{"compound": "slab model of the tetragonal Hf₀.₅Zr₀.₅O₂ (001) surface (P42/nmc, free-standing, 6 cation layers)", "system": "indexed using lattice parameters 3.6, 3.6 and 5.2 Å, Hf planes alternating with Zr planes, 1 O-to-NH exchange(s) per 26 Å² on each of the two surfaces", "method": "r2SCAN+rVV10", "remark": "not checked against measurements", "effective coordination number in cation layer 1 (counted from the surface, mean of both faces)": 4.8, "effective coordination number in cation layer 2 (counted from the surface, mean of both faces)": 6.0, "effective coordination number in cation layer 3 (counted from the surface, mean of both faces)": 6.3}
{"compound": "substrate-free HfO₂ film 8 cation layers thick, cut parallel to the (011) plane of the monoclinic P21/c crystal", "system": "each surface carrying 5 added H₂O per 37 Å²", "method": "r2SCAN+rVV10", "remark": "not checked against measurements", "effective coordination number in cation layer 1 (counted from the surface, mean of both faces)": 6.6, "effective coordination number in cation layer 2 (counted from the surface, mean of both faces)": 6.6, "effective coordination number in cation layer 3 (counted from the surface, mean of both faces)": 6.7, "effective coordination number in cation layer 4 (counted from the surface, mean of both faces)": 6.7}
{"compound": "substrate-free ZrO₂ film 5 cation layers thick, cut parallel to the (111) plane of the monoclinic P21/c crystal", "system": "surface substitution 3 O → 2 N, coverage 1 per 49 Å² on each side", "method": "r2SCAN+rVV10", "remark": "not checked against measurements", "effective coordination number in cation layer 1 (counted from the surface, mean of both faces)": 5.1, "effective coordination number in cation layer 2 (counted from the surface, mean of both faces)": 6.5, "effective coordination number in cation layer 3 (counted from the surface, mean of both faces)": 6.7}